Computed values

| Formula | System | Functional | Remark | Result |
|---|---|---|---|---|
| elementary step CNH* + * → CN* + H* on C54-TiSi$_2$(111) with Si termination | - | harmonic transition-state theory on RPBE//rev-vdW-DF2 | the surface itself rearranges | log10(k$_f$/s⁻¹) at 200 °C 4.9; log10(k$_f$/s⁻¹) at 300 °C 6.4; log10(k$_f$/s⁻¹) at 400 °C 7.5; base-10 logarithm of the per-site reverse rate constant in s⁻¹ at 300 °C and unit coverages 5.4 |
| gas-phase reaction Te(OtBu)2 → Te(OH)(OtBu) + Me2C=CH2 | - | r²SCAN-D4//PBE0-D3(BJ) | not checked against measurements | H$_{TS}$ − H$_{reactants}$ at 298 K, single step 186.6 kJ/mol |
| Al on Ga's site with added F near the interface of amorphous SiO2 on amorphous InGaZnO4 (model 2) | 6.4 Å into the amorphous InGaZnO4 from interface 1 | r²SCAN | one site in one model; the glass itself may hold the carrier; the passivant doesn't stay bonded at the defect; includes a wider rearrangement of the stack; its depth differs with its charge; the same calculation in HSE06 missed its lab check | defect level (+1/-1) above E$_V$ of a-InGaZnO$_4$ 0.35 eV |
| Al–Sc co-doped polar o-phase Hf$_{0.5}$Zr$_{0.5}$O$_2$ (Pca2_1) with Al on 6.25% and Sc on 6.25% of cation sites, compensated by vacancies on 3.12% of O sites | fully relaxed, single Hf$_{14}$Zr$_{14}$Al$_2$Sc$_2$O$_{62}$ SQS | HSE | not checked against measurements; a more distorted form of the stress-free polar phase is lower; uncertain, as one strain is very soft | Hill average of the bulk modulus, K$_H$ 193 GPa; G$_H$ 75 GPa |